| Formula | Symmetry | Functional | R2SCAN gap without the coupling [eV] | experiment |
|---|---|---|---|---|
| W2Sr5N7 | P-1 | r2SCAN meta-GGA | 1.61 | - |
| Zn2PbK2Se4 | C2/m | r2SCAN meta-GGA | 1.69 | - |
| In2AgLiTe4 | I-42m | r2SCAN meta-GGA | 0.89 | - |
| C16H14K2N6O5 | C2 | r2SCAN meta-GGA | 3.29 | - |
| Bi3SbTe6 | R-3m | r2SCAN meta-GGA | 0.58 | - |
| SnCe2Cs2S6 | C2/m | r2SCAN meta-GGA | 0.49 | - |
| ZnBa2PN | P21/m | r2SCAN meta-GGA | 0.96 | - |
| C9H12OS5 | P-1 | r2SCAN meta-GGA | 2.26 | - |
| Ba3SrTa2O9 | P63/mmc | r2SCAN meta-GGA | 4.47 | - |
| Zr5K4O12 | P-3m1 | r2SCAN meta-GGA | 3.69 | - |
| CeP2O6F2 | P-3m1 | r2SCAN meta-GGA | 1.59 | - |
| C12H8Cl2N2Pb | C2/c | r2SCAN meta-GGA | 2.45 | - |
| In2TlK3Br6 | C2/m | r2SCAN meta-GGA | 3.09 | - |
| InLaBa2Te5 | Cmc21 | r2SCAN meta-GGA | 1.02 | - |
| Ta3TeI4Br3 | P3m1 | r2SCAN meta-GGA | 0.91 | - |
| TlFrTe2 | I4/mcm | r2SCAN meta-GGA | 0.51 | - |
| PtLa4N2Te2 | C2/m | r2SCAN meta-GGA | 1.09 | - |
| CuLa2RbSe3S | Cmcm | r2SCAN meta-GGA | 1.29 | - |
| InCs2Sb | Amm2 | r2SCAN meta-GGA | 0.39 | - |
| GaAgGeSe4 | I-4 | r2SCAN meta-GGA | 1.68 | GaAgGeSe4 (tetragonal): band gap 2.27 eV |
| LaBa2RbTe4 | P2/m | r2SCAN meta-GGA | 1.30 | - |
| LuYV2O8 | I-4m2 | r2SCAN meta-GGA | 3.33 | - |
| In2RbCsBr8 | I-4 | r2SCAN meta-GGA | 3.43 | - |
| C12S2Cl10 | C2/c | r2SCAN meta-GGA | 2.71 | - |